Calculated properties

θ-TaN(0001), with a full layer of NH in the places of the next N, O atom (in ClMoO2; bonded to Mo; accepting 2 H bonds from N; one of 2 alike) of the adsorbed product of the step N-H* + MoO2Cl2 → N-MoO2Cl* + HCl, coverage 1.12 per nm² by r2SCAN on r2SCAN+rVV10 geometries (remark: an idealized termination; the program warned about the relaxation's electronic state; the product may have lower forms) → O Bader charge (ground state) -0.88 e, Bader atomic charge q(O) in the core-hole final state, hole charge counted -0.62 e, ΔN_Bader of the adsorbate (core-hole state minus ground state, overestimates charge transfer) 0.77
wurtzite gallium nitride, Ca-Li pair (Ca_Ga–Li_i), charge +1, spin 1/2, about Cs symmetry, nucleus: Ga with 4 N at 1.93 to 1.95 Å, 3.27 Å from the atom with the most spin by DD-PBE0 on HSE06 geometries → ⁶⁹Ga quadrupole coupling constant -4.30 MHz, Voronoi atomic spin population ρ -0.002 electrons
gaseous Co(CF3)(CO)3, name: tricarbonyl(trifluoromethyl)cobalt by G0W0@ωB97X-D3(BJ)//ωB97X-D3(BJ) (remark: not checked against measurements; a ground state's spin is unsure) → electron binding energy of occupied level 19, numbered downward from the highest with degenerate levels taken together 36.9 eV, electron binding energy of occupied level 20, numbered downward from the highest with degenerate levels taken together 39.5 eV
molybdenum phosphide (space group P-6m2), unsupported 3.02-nm-thick nanosheet with (0001) faces, made, 19 atomic layers, Mo-terminated on both sides, ordered N adlayer of 5.5 atoms/nm² on the top surface, T = 300 K, transport along [11-20] by PBEsol + non-self-consistent spin-orbit coupling on rescaled r2SCAN geometries (remark: not checked against measurements) → ballistic electrical conductance per unit width with a rigid -0.2 eV shift of the Fermi level 19.3 G₀/nm, ballistic electrical conductance per unit width with a rigid -0.1 eV shift of the Fermi level 19.8 G₀/nm, ballistic electrical conductance per unit width with a rigid +0.1 eV shift of the Fermi level 19.0 G₀/nm, ballistic electrical conductance per unit width with a rigid +0.2 eV shift of the Fermi level 18.3 G₀/nm
MoCp2Cl2 adsorbed on Mo(110) precovered with 6.8 Cl per nm², in-plane cell area 1.75 nm² by rev-vdW-DF2 (remark: an adsorbed state may be short-lived) → adsorbate net charge from Bader charge analysis -0.22 e, work function shift upon adsorption -1.26 eV, highest harmonic vibrational frequency of the adsorbate 3172 cm-1
tantalum disilicide (space group P6_222), unsupported 1.2-nm-thick nanosheet with (10-10) faces, made, 17 atomic planes, both surfaces truncated at the Si plane 0.66 Å above the next Si plane, current in the [1-210] direction at 300 K by PBEsol + non-self-consistent spin-orbit coupling on rescaled r2SCAN geometries (remark: not checked against measurements) → ballistic electrical conductance per unit width with a rigid -0.2 eV shift of the Fermi level 3.66 G₀/nm, ballistic electrical conductance per unit width with a rigid -0.1 eV shift of the Fermi level 3.71 G₀/nm, ballistic electrical conductance per unit width with a rigid +0.1 eV shift of the Fermi level 4.05 G₀/nm, ballistic electrical conductance per unit width with a rigid +0.2 eV shift of the Fermi level 3.80 G₀/nm
Si2N2O (amorphous), reaction Si-N + HCl → Si-Cl + H-N of one molecule with one Si-N bond, one site chosen for a low-lying product: 1.87 Å bond, attacked Si with 1 O and 3 N neighbors, leaving N with 3 Si neighbors, angles to the bond 89° and 153° by r2SCAN on r2SCAN+rVV10 geometries (remark: the same calculation in r2SCAN+rVV10 missed its lab check on reaction energies; a learned potential made the glass) → reaction energy relative to the gas-phase molecule and the pristine glass (negative = exothermic) -0.96 eV
a C vacancy with 3 N in place of 3 Si beside it near the interface of SiO2 on the polar faces of 4H-SiC, 3.8 Å into the 4H-SiC from interface 1, the Si face, (0001), of 4H-SiC against SiO2 by DFT-HSE06 (remark: one site in one model) → net spin magnetic moment in charge state +5 0.00 μ_B
rhenium (space group P6_3/mmc), unsupported 0.63-nm-thick nanosheet with (10-11) faces, made, 6 atomic planes, top and bottom Re-terminated and truncated 0.35 Å above the next plane, [11-2-3] transport at 300 K by PBEsol + non-self-consistent spin-orbit coupling on rescaled r2SCAN geometries (remark: not checked against measurements) → ballistic electrical conductance per unit width with a rigid -0.2 eV shift of the Fermi level 6.42 G₀/nm, ballistic electrical conductance per unit width with a rigid -0.1 eV shift of the Fermi level 5.89 G₀/nm, ballistic electrical conductance per unit width with a rigid +0.1 eV shift of the Fermi level 6.20 G₀/nm, ballistic electrical conductance per unit width with a rigid +0.2 eV shift of the Fermi level 7.55 G₀/nm
monoclinic hafnia (space group P2_1/c), substitutional Rh impurity at the Hf site (Rh_Hf), spin-1/2 center with charge -2 and roughly C1 symmetry by r2SCAN on HSE06 geometries → total spin-up minus spin-down population of the Hf atoms 0.02 electrons, total spin-up minus spin-down population of the O atoms 0.17 electrons, total spin-up minus spin-down population of the Rh atoms 0.81 electrons
InGaAs2, knocked-on gallium atom, CuAu-ordered ZB, knock-on atom with 4 As neighbours, 144-atom box at 0 K, recoil direction [-0.61 -1 0.69], 12° off the nearest bond, undeflected path passing 0.5 Å from the As atom 2.4 Å ahead, single 15.7 eV recoil run by r2SCAN molecular dynamics → distance between the recoiling atom and its original site 6.45 fs into the recoil 0.42 Å, distance between the recoiling atom and its original site 8.22 fs into the recoil 0.53 Å, distance between the recoiling atom and its original site 11.99 fs into the recoil 0.75 Å, distance between the recoiling atom and its original site 19.53 fs into the recoil 1.05 Å, distance between the recoiling atom and its original site 27.42 fs into the recoil 1.15 Å, distance between the recoiling atom and its original site 38.16 fs into the recoil 1.21 Å
bare W2N(001) crystallizing in the tetragonal β-Mo2N type, ordered monolayer of the thiol C12H26S (R-SH → RS* + ½ H2, R = dodecyl), 3.64 molecules/nm², 2 per cell by optB88-vdW on rev-vdW-DF2 geometries (remark: not checked against measurements; the uncoated surface has a lower, rebuilt form) → monolayer formation energy per molecule from the uncoated substrate and the vapor (negative values favorable) -3.56 eV
NH3-assisted hydrolysis of the Si–H bond in Si(OH)3-H in aqueous solution, with 3 extra explicit water molecules and 1 M etchant, via an associative route by ωB97M-V/SMD//B3LYP-D4 (remark: this method missed its lab check) → ΔE_elec of the reactant complex vs. separated reactants -46.3 kJ mol⁻¹, electronic energy change from the isolated reactants to the first TS (silicon–oxygen bond formation and hydrogen transfer) -6.2 kJ mol⁻¹, ΔEel (separated reactants → INT1 adduct) -36.2 kJ mol⁻¹, electronic energy of TS2 (Si-H bond cleavage) relative to the separated reactants 15.4 kJ mol⁻¹, relative electronic energy of the second intermediate (bond cleaved, new group at the center, separated reactants set to zero) -17.5 kJ mol⁻¹, E_elec(TS3, H transfer) − ΣE_elec(isolated reactants) -9.3 kJ mol⁻¹
bare CoSi2(111) slab whose topmost trilayer is Si–Co–Si, surface Co atom (bonded to 7 Si, and to Cl of the adsorbate; 0.5 Å below the adsorbate-free surface's top heavy atom) beside reacted GaCl3 (split into Cl2Ga (on Co and Si) and Cl (on Co and Si)), surface coverage 0.91 nm⁻² by PBEsol ΔSCF on r2SCAN+rVV10 geometries (remark: its lab check passed, but had no case like this; its calibration, in a metal, may not carry over; other products may be lower) → EB(Co 2p3/2) (EF = 0, calibrated to one experimental line) 778.37 eV
α-cristobalite SiO2(101) with 4.9 single silanols per nm², reaction O-Si(NCO)3* + H2O → O-Si(NCO)2(OH)* + HNCO (co-reactant's ligand exchange; following O-H* + Si(NCO)4 → O-Si(NCO)3* + HNCO; the grafted Si is bonded to one O of the surface), 1.63 nm² cell by RPBE//r2SCAN+rVV10 (remark: r2SCAN+rVV10 missed its lab check on barriers) → forward barrier from the adsorbed state 1.31 eV, E(TS) − E(separated reactants) 0.92 eV, back-reaction barrier from the surface-bound products 1.39 eV
gas-phase dissociation MnCp(CO)2(NH3)⁻ (in loosely held pieces) → MnCp(CO)(NH3)⁻ (as loosely held pieces) + CO by ωB97M-V//ωB97X-D3(BJ) (remark: not checked against measurements; the double hybrid and the other functionals disagree; spin-contaminated) → reaction energy for dissociation at 0 K 1.60 eV
RhCp(CO)2 adsorbed on Rh(100) by optB88-vdW//rev-vdW-DF2 (remark: the same calculation in rev-vdW-DF2 missed its lab check; an adsorbate's ring lies on the surface, and has nearly left its metal) → ΔE_ads (negative for stable adsorption) -3.96 eV, ΔE_form (ref. Rh(s), CH4(g), H2O(g), H2(g)) 6.01 eV
wurtzite aluminum nitride (space group P6_3mc), Ti-Y pair (Ti_Al–Y_Al), charge 0, spin 1/2, about Cs symmetry, nucleus: Ti with 4 N at 1.96 to 2.05 Å, part of the defect and with the most spin by DD-PBE0 on HSE06 geometries (remark: transition-metal guests' couplings missed their lab check; the orbital term is left out, and may be large) → A_dip(⁴⁷Ti) (A∥ = A_iso + 2A_dip) 13.0 MHz
ReCoB (space group Pnma) by DFT-PBEsol (remark: not checked against measurements; the lattice has imaginary phonons at 295 K in one or more functionals) → G/A (ballistic) across (111) 0.626 ×10¹⁵ S/m², orientation-averaged ballistic conductance per unit area 0.531 ×10¹⁵ S/m²
unsupported monolayer h-BN, recoil ejection of N from the surface, single recoil event of 20.66 eV, outermost N knocked outward at 0° to the surface normal, 3 N-B bonds to the substrate, 4.06 nm² supercell at 0 K by r2SCAN molecular dynamics → F_restoring on N at t = 3.23 fs 5.54 eV/Å, F_restoring on N at t = 6.7 fs 9.83 eV/Å, F_restoring on N at t = 10.05 fs 9.64 eV/Å, F_restoring on N at t = 15.08 fs 6.75 eV/Å, F_restoring on N at t = 21.88 fs 4.78 eV/Å, F_restoring on N at t = 29.51 fs 1.20 eV/Å
the aqueous cleavage of the Si-N bond of Si(NH2)2(OH)-NH2 (a cluster model of silicon nitride) by acid hydrolysis with H3O⁺, 3 further explicit waters, etchant at 1 mol/L, associative path by r2SCAN-D4/SMD//B3LYP-D4 (remark: this method missed its lab check) → Gibbs free energy of the second intermediate (adduct) relative to the separated reactants at 25 °C -16.2 kJ mol⁻¹, Gibbs free energy of the third intermediate (adduct) relative to the separated reactants at 25 °C -90.3 kJ mol⁻¹, ΔG_TS4 relative to the sum of the isolated reactants (Si-N scission, T = 25 °C) -56.1 kJ mol⁻¹
free-standing (010) slab of polar orthorhombic (Pca21) HfO2 with 6 cation layers, polar axis c, 2×1 cell, bare, doped with 2 Al for Hf and 1 O vacancy per 53 Å² cell, dopants in the outermost cation layer at the face with the higher vacuum level before doping by PBEsol on r2SCAN+rVV10 geometries (remark: not checked against measurements) → dissolution energy of α-Al₂O₃ in the host, with monoclinic HfO2 expelled 0.208 eV per Al, doping-induced change in the vacuum-level step (face with the higher undoped vacuum level minus face with the lower) -0.24 eV
free-standing (011) slab of polar orthorhombic (Pca21) Hf0.5Zr0.5O2 with 8 cation layers, P along c, Hf and Zr in alternate planes, biaxial strain -3%, 1 OH⁻ on the positive polar surface and 1 H⁺ on the negative polar surface per 35 Å² cell by HSE06 on r2SCAN+rVV10 geometries (remark: not checked against measurements; it may have no barrier to the lower form; sensitive to the arrangement of H; only metastable; the k-mesh can miss a band edge) → χ (P⁺ surface) 2.85 eV, EA of the negatively polarized surface 1.57 eV
F- and NH-containing amorphous Si3N4 after atomic rearrangement, one impact of a neutral 25 eV H atom, vertical incidence, aimed 0.1 Å from the highest Si, line passing 0.69 Å from an F at z = +0.6 Å and 0.10 Å from an Si at z = −0.8 Å (z up from the top), slab 0 K, depth below the host's top atom, negative above by r2SCAN molecular dynamics (remark: one trajectory, not a mean; a learned potential made the glass) → E_kin,proj(t = 0.1 fs) 25.01 eV, E_kin,proj(t = 1 fs) 24.97 eV, E_kin,proj(t = 2 fs) 24.64 eV, E_kin,proj(t = 2.9 fs) 23.17 eV, E_kin,proj(t = 3.9 fs) 19.54 eV, E_kin,proj(t = 4.9 fs) 18.07 eV
isolated slab with 6 metal-atom layers built from bulk P42/nmc ZrO2 in the (110) orientation, indexed with a = 3.6 Å, b = 3.6 Å, c = 5.2 Å, 2 × (O → NH) per 26 Å² on each surface by HSE06 on r2SCAN+rVV10 geometries (remark: not checked against measurements; the bare film is only metastable; it may have no barrier to the lower form; sensitive to the arrangement of H; only metastable) → ΔIP vs. bare film (bulk VBM reference, mean of both surfaces) -2.01 eV
Zn(C2H5)* + H* → Zn* + C2H6* on the Pt(111) surface by rev-vdW-DF2 → d(Zn–C) at the transition state for the bond being cleaved 2.15 Å, carbon-hydrogen distance in the activated complex (bond being formed) 1.61 Å, absolute value of the transition-state imaginary frequency, frozen slab 913 cm-1, transition-state net Bader charge of the adsorbate 0.66 e, change in forward activation energy on including zero-point energy -0.01 eV
zinc-blende GaAs (space group F-43m), B on Ga's site next to Te on As's site, charge +1, C3v symmetry by PBEsol at r2SCAN's lattice → average B–As bond length (3 bonds of the defect B, 64-site supercell, single k-point) 2.143 Å
bond scission in adsorbed C2H2 to give 2 CH* on Ir(100) by RPBE//rev-vdW-DF2 → energy barrier for the surface reaction from the adsorbed initial state 1.28 eV, saddle-point energy with respect to the gaseous reactant -1.67 eV
added oxygen atom in amorphous Ni50Zr50, in one cell, at the highest saddle of the easiest endless path, with nearby atoms Ni 1.99, Zr 2.08, Zr 2.21, Zr 2.46, Zr 2.50 Å away, without zero-point energy by RPBE on rescaled r2SCAN geometries (remark: not checked against measurements; for H in metallic glasses such barriers are mostly above the measured ones; a learned potential made the glass) → permeability activation energy EΦ per atom referenced to ³O2(g) -2.83 eV
amorphous In-Ga-Zn oxide (In:Ga:Zn = 10:1:1), In atom (bonded to 5 O; 3.59 Å from the defect) at an O vacancy (charge +2; the missing O was bonded to 4 In; nearest metals In at 2.1 Å, In at 2.4 Å, In at 2.4 Å, In at 2.7 Å and In at 3.6 Å) by LAK on r2SCAN geometries (remark: such values missed their lab check, which had only other elements; a learned potential made the glass; the sign means little, as η is near 1) → quadrupole coupling constant C_Q of ¹¹⁵In -118 MHz
gaseous TiF(OH)2, name: fluorodihydroxotitanium by binary-encounter-Bethe (BEB) theory on G0W0 levels//ωB97X-D3(BJ) (remark: not checked against measurements) → electron collisional ionisation rate coefficient in a Maxwellian plasma with kT_e = 2 eV 1.7e-16 m³/s, electron collisional ionisation rate coefficient in a Maxwellian plasma with kT_e = 3 eV 1.4e-15 m³/s, electron collisional ionisation rate coefficient in a Maxwellian plasma with kT_e = 5 eV 9.6e-15 m³/s, electron collisional ionisation rate coefficient in a Maxwellian plasma with kT_e = 10 eV 5.3e-14 m³/s
pristine TiN(100), Zr atom (in C9H24N3Zr; bonded to 3 N, and to N of the surface) of the adsorbed product of the step Zr(NEtMe)4 → Zr(NEtMe)3* + NEtMe*, surface coverage 0.86 nm⁻² by r2SCAN+rVV10 (remark: the product may have lower forms) → smallest bonded Zr–N distance 2.06 Å, length of the longest zirconium–nitrogen bond 2.16 Å, r(Zr_ads–N_surf) 2.12 Å, z − z(top heavy atom of the adsorbate-free surface) 2.2 Å